Calculated properties

compound, space group, method, remark, energy of mixing from CdZnO2 and MgZnO2 in the P-4m2 structure [meV/atom]
Zn2CdMgO4, "I-42m, No. 121", PBE+U, doubtful: it includes the strain energy of another functional's geometry, 0.351
Zn3CdMg2O6, "C2, No. 5", B3LYP, doubtful: it includes the strain energy of another functional's geometry, 3.747